Calculated properties

GeSb2Se4, sheet; r2SCAN+rVV10 (remark: doubtful: it includes the strain energy of another functional's geometry); ΔHf: -0.19 eV per atom
Bi2SbTe3 (P3m1); PBE+D3(BJ); mean atomic volume: 32.8 Å^3/atom
Ti3Ba4O10 (Cmce); r2SCAN meta-GGA; distance from barium to the furthest atom in its first coordination sphere: 2.888 Å
magnesium tin nitride (MgSnN2) (P3m1); GGA-PBEsol (remark: doubtful); VRH shear modulus G: 56.57 GPa; VRH-averaged elastic modulus E: 147.1 GPa; C11: 214.7 GPa; C12: 95.90 GPa; C13: 71.43 GPa; C33: 200.3 GPa